DFT results

We ran rev-vdW-DF2 on the reaction CH2NH2* → CH2NH* + H* on Si-terminated CoSi2(111) (remark: this method missed its lab check) and found that its activation barrier from the adsorbed reactant is 1.03 eV.

When decomposition of adsorbed CHCCHCHCCHO to adsorbed CHCCHCHC and adsorbed HCO on the W(110) surface is calculated with RPBE//rev-vdW-DF2, the activation barrier from the adsorbed reactant is 0.82 eV.

We ran RPBE//rev-vdW-DF2 on the elementary step AlCl2* → AlCl* + Cl* on the Al-terminated (110) surface of γ-TiAl and found that its activation barrier from the adsorbed reactant is 0.30 eV.

When decomposition of adsorbed CH2OH to adsorbed CH2 and adsorbed OH on the Ru(10-15) surface is calculated with RPBE//rev-vdW-DF2, the activation barrier from the adsorbed reactant is 0.50 eV.

We ran r²SCAN+rVV10//rev-vdW-DF2 on the reaction Ta(NH2)(HI)I2* → Ta(NH2)I2* + HI* on N-terminated ε-TaN(10-11) (remark: the same calculation in rev-vdW-DF2 missed its lab check; the saddle is mainly another motion than the bond's breaking; further bonds break past the saddle) and found that its activation barrier from the adsorbed reactant is 0.08 eV.

When the reaction CCN* → CN* + C* on Si-terminated C54-TiSi2(111) is calculated with rev-vdW-DF2 (remark: this method missed its lab check; the surface itself rearranges), the activation barrier from the adsorbed reactant is 0.96 eV.

When Ti(NH2)Br2* dissociation into TiBr2* and NH2* on the N/Ti-terminated TiN(100) surface is calculated with r²SCAN+rVV10//rev-vdW-DF2 (remark: the same calculation in rev-vdW-DF2 missed its lab check), the activation barrier from the adsorbed reactant is 1.25 eV.

When the reaction Mo(NH3)(Cp)* → Mo(Cp)* + NH3* on Mo/N-terminated β-Mo2N(001) is calculated with rev-vdW-DF2 (remark: this method missed its lab check), the activation barrier from the adsorbed reactant is 0.09 eV.

When the reaction HCO* → CH* + O* on Si-terminated NiSi2(111) is calculated with RPBE//rev-vdW-DF2, the activation barrier from the adsorbed reactant is 1.28 eV.

When COH* → OH* + C* on Mo(110) is calculated with rev-vdW-DF2 (remark: this method missed its lab check), the activation barrier from the adsorbed reactant is 0.70 eV.

We ran r²SCAN+rVV10//rev-vdW-DF2 on H loss from cyclic CH2CH2CH2CHCH* to cyclic CH2CH2CHCHCH* and adsorbed H on Si-terminated TaSi2(10-12) (remark: the same calculation in rev-vdW-DF2 missed its lab check) and found that its activation barrier from the adsorbed reactant is 0.69 eV and its energy of the transition state relative to the gas-phase reactant is -0.55 eV.

We ran r²SCAN+rVV10//rev-vdW-DF2 on scission of chemisorbed CCHCHCHCHC into adsorbed CHCHCHC and adsorbed CHC on CsCl-type RuSi(110) with Ru/Si termination (remark: the same calculation in rev-vdW-DF2 missed its lab check) and found that its activation barrier from the adsorbed reactant is 1.46 eV.

We ran r²SCAN+rVV10//rev-vdW-DF2 on the elementary step SiH4* → SiH3* + H* on the Si-terminated (011) surface of MnP-type RhSi (axes b < a < c) (remark: the same calculation in rev-vdW-DF2 missed its lab check) and found that its activation barrier from the adsorbed reactant is 0.12 eV and its energy of the transition state relative to the gas-phase reactant is -0.38 eV.

We ran RPBE//rev-vdW-DF2 on the reaction Al(Me-amd)(CH3)* → Al(Me-amd)* + CH3* on Al/Sc-terminated Al3Sc(111) (Me-amd: N,N'-dimethylacetamidinate) and found that its activation barrier from the adsorbed reactant is 0.91 eV.

When the formation of cyclo[CCHCHCHCH]* and H* from a chemisorbed Cp ligand on Co(0001) is calculated with RPBE//rev-vdW-DF2, the activation barrier from the adsorbed reactant is 1.21 eV.

We ran RPBE//rev-vdW-DF2 on SiI3CH3(a) → SiI2CH3(a) + I(a) on the Si-terminated (110) face of Mo3Si and found that its activation barrier from the adsorbed reactant is 0.04 eV and its energy of the transition state relative to the gas-phase reactant is -0.47 eV.

When the splitting of CH2OH* into CH2* and OH* on the tetragonal WSi2(112) surface with silicon as the outermost layer is calculated with r²SCAN+rVV10//rev-vdW-DF2 (remark: the same calculation in rev-vdW-DF2 missed its lab check), the activation barrier from the adsorbed reactant is 0.90 eV.

When the reaction Rh(acac)(CO)2* → Rh(CH3C(O)CHC(CH2)O)(CO)2* + H* on Rh(111) (acac: acetylacetonate) is calculated with RPBE//rev-vdW-DF2, the activation barrier from the adsorbed reactant is 0.42 eV and the energy of the transition state relative to the gas-phase reactant is -0.25 eV.

We ran r²SCAN+rVV10//rev-vdW-DF2 on the surface reaction cyclo[CH(SiH3)CHCHCHCH](ads) → Cp(ads) + SiH3(ads) on δ-Ni2Si(100) with Ni termination (b < a < c setting) (remark: the same calculation in rev-vdW-DF2 missed its lab check; it probably has a faster way to split) and found that its activation barrier from the adsorbed reactant is 1.30 eV and its energy of the transition state relative to the gas-phase reactant is -2.19 eV.

When the reaction IrO(chd)* → IrO* + chd* on Ir(211) (chd: 1,3-cyclohexadiene) is calculated with rev-vdW-DF2 (remark: this method missed its lab check; DFT didn't follow the whole path), the activation barrier from the adsorbed reactant is 0.08 eV.

We ran optB88-vdW//rev-vdW-DF2 on the reaction Al(CH2CHCH2)Cl2* → AlCl2* + CH2CHCH2* on Al/Rh-terminated RhAl(110) (remark: the same calculation in rev-vdW-DF2 missed its lab check) and found that its activation barrier from the adsorbed reactant is 0.31 eV and its energy of the transition state relative to the gas-phase reactant is -2.16 eV.

When the reaction SiF2N(CH3)2* → N(CH3)2* + SiF2* on Si-terminated tetragonal MoSi2(112) is calculated with r²SCAN+rVV10//rev-vdW-DF2 (remark: the same calculation in rev-vdW-DF2 missed its lab check), the activation barrier from the adsorbed reactant is 0.82 eV.

We ran RPBE//rev-vdW-DF2 on the splitting of adsorbed CN into C and N adatoms on Al/Co-terminated CoAl(110) and found that its activation barrier from the adsorbed reactant is 2.24 eV.

When the ligand-loss step Al(N(CH3)2)3F(ad) → Al(N(CH3)2)2F(ad) + N(CH3)2(ad) on the Al-terminated RuAl(100) slab is calculated with RPBE//rev-vdW-DF2, the activation barrier from the adsorbed reactant is 0.51 eV.

When N,N'-dimethylacetamidinate transfer from adsorbed Al(CH3CH(CH2)CH3)(Me-amd) to the Al/Ni-terminated NiAl(110) surface leaving adsorbed Al(CH3CH(CH2)CH3) (Me-amd: N,N'-dimethylacetamidinate) is calculated with optB88-vdW//rev-vdW-DF2 (remark: the same calculation in rev-vdW-DF2 missed its lab check; the saddle has no imaginary mode on a rigid slab), the activation barrier from the adsorbed reactant is 0.69 eV.